Simulation summary

Task: estimate the r²SCAN on r²SCAN+rVV10 geometries result for an unsupported (-111) nanosheet comprising 5 cationic layers of m-Hf0.5Zr0.5O2 (P21/c) (Hf and Zr in alternate planes, with 6 H2O taken up on each face per 44 Å² cell) (remark: not checked against measurements).
Answer: ΔE vs. bulk m-phase (P21/c) and free H2O at 0 K -247.9 meV per cation

Task: estimate the r²SCAN on r²SCAN+rVV10 geometries result for a free-standing (011) film of 8 cation layers cut from monoclinic (P21/c) ZrO2 (with 4 H2O taken up on each face per 38 Å² cell) (remark: not checked against measurements).
Answer: ΔE vs. bulk m-phase (P21/c) and free H2O at 0 K -155.1 meV per cation

Task: estimate the r²SCAN on r²SCAN+rVV10 geometries result for a free-standing (100) film of 8 cation layers cut from tetragonal (P42/nmc) HfO2 (indexed on a 3.6 × 3.6 × 5.2 Å cell, with 3 H2O taken up on each face per 37 Å² cell) (remark: not checked against measurements; it may have no barrier to the lower form; only metastable).
Answer: ΔE vs. bulk m-phase (P21/c) and free H2O at 0 K 75.0 meV per cation